Computed values

According to r2SCAN meta-GGA, O interstitial in amorphous InGaZnO$_4$ (cooling rate 3 K/ps) (charge -2, as an oxide ion, with O bonded to Ga at 1.92 Å, Zn at 2.02 Å, Ga at 2.04 Å, Zn at 2.06 Å) (remark: a learned potential made the glass) has a highest harmonic vibrational frequency of the defect atoms (host fixed) of 551 1/cm and a QTAIM charge of that O atom of -1.31 e.